At the HISS level, the RuMnCaSi$_2$ (100) surface (space group I-4m2) (6.0 Å film) shows a density of states within about 0.2 eV of the Fermi energy of 0.307 states/eV per atom and a largest local magnetic moment (spin contribution) of 4.151 Bohr magnetons.